Formula, Symmetry, System, Method, Unit-cell edge length a [Å], b [Å], c lattice constant [Å], Mass per unit volume [g/cc], Average nearest-neighbour interatomic distance [Å], Shortest S–neighbor distance in the first coordination shell [Å]
HfZrSn2S8, Pm, +2% biaxial strain in the (001) plane, PBE+D3(BJ), 8.724, 3.713, 8.523, 4.607, 2.552, 2.503